[ωB97X-D3(BJ)] bimolecular gas-phase insertion step SiCl₂ + TaI₅ → Ta(SiCl₂I)I₄ (remark: the bond is only partly broken in the product): interatomic distance of the former Ta–I bond in the product = 3.01 Å, Mayer bond order (MBO) of the cleaved Ta–I bond in the product = 0.50, new Ta–Si bond length in the product = 2.57 Å, Mayer bond order of the new Ta-Si bond in the product = 0.87, new Si–I bond length in the product = 2.49 Å, Mayer bond order of the new Si-I bond in the product = 0.92